Simulation summary

compound; symmetry; method; volume [Å³/atom]
Pb₂Cu₂ZnO₂S₂; I4/mmm, #139; hybrid DFT (HSE06); 15.9
La₄Ru₄AlGa; C2, #5; PET-OMat-S (machine-learned potential); 22.2